Simulation summary

compound  space group  system  theory  remark  surface energy [J/m2]
MnBe2  P63/mmc  (20-21) surface  r²SCAN  -  2.66
O$_{25}$P$_6$Sr$_{10}$  No. 143  (0001)-oriented surface  r²SCAN  may be polar  0.73
CaPt4Ga2  P42/mnm  (111) surface  r²SCAN  -  1.42
low-temperature monoclinic barium bismuthate  No. 14  (10$\bar{1}$)-oriented surface  r²SCAN  -  0.70
TiV2O4  Fd-3m  (311) surface  r2SCAN+U  -  1.62
GeC$_6$P$_2$H$_{18}$Cl$_4$  No. 14  (111)-oriented surface  r2SCAN+rVV10  -  0.16
GaHfRh  No. 62  (110)-oriented surface  r²SCAN  -  1.77
Ag2SiO3  P212121  (010) surface  r²SCAN  -  0.81
Mg$_2$Si$_2$Y  No. 164  (10$\bar{1}$2)-oriented surface  r²SCAN  -  0.85
Mn$_2$Pd$_7$Sn$_3$  No. 164  (11$\bar{2}$1)-oriented surface  r²SCAN  -  1.28
As$_2$Sb$_6$Te$_3$  No. 166  (0001)-oriented surface  r2SCAN+D4  -  0.20
BaLa$_8$O$_{26}$Si$_6$Sr  No. 143  (0001)-oriented surface  r²SCAN  may be polar  1.72
dizirconium silicide  No. 140  (332)-oriented surface  PBEsol  -  2.24
C$_2$Nb$_4$Si  No. 194  (10$\bar{1}$0)-oriented surface  r²SCAN  -  2.25
osmium  No. 194  (10$\bar{1}$0)-oriented surface  r²SCAN  -  3.70
L12 Ir$_3$Pa  -  (110)-oriented surface  r²SCAN  -  2.56